Ti6Co5Ir [Immm] (+1% uniaxial strain along [010]) was studied in DFT (r2SCAN), where its volume equals 14 Å3/atom.

Within hybrid DFT (HSE06), CsRb2MnO4 [I-4, tetragonal] is found to have a ΔEf of -1.5 eV atom⁻¹.

beta-KrF2 (at 2 GPa) was studied in GLLB-SC, where its hole effective mass (harmonic mean over directions) equals 1.632 m_e.

Fe3Ni [P2/m, monoclinic] (-1% uniaxial strain along [100]) was studied in DFT (PBEsol), where its maximum first-shell Ni–neighbour separation r_max equals 2.444 Å and its mean ε_trans equals 0.177 %.

Th3P4-type La3Te4 was studied in r2SCAN+D4+SOC, where its average DOS within approximately ±0.4 eV of the Fermi level equals 0.791 states/eV per atom.

Within r2SCAN+SOC, Cr2Se2ClI [Pmm2, orthorhombic] (+3% biaxial strain in the (001) plane, other dimensions held) is found to have a maximum atom-resolved spin moment of 3.203 Bohr magnetons and a largest single-atom μ_orb (magnitude) of 0.019 Bohr magnetons.

NpAsTe [P4/nmm, tetragonal] (+2% uniaxial strain along [001]) was studied in DFT (PBEsol), where its mean ε_trans equals -0.598 %.

Within DFT (PBEsol), FeCoPdNi [P2/m, monoclinic] (+0.5% biaxial strain in the (001) plane) is found to have a volume of 12 Å3/atom.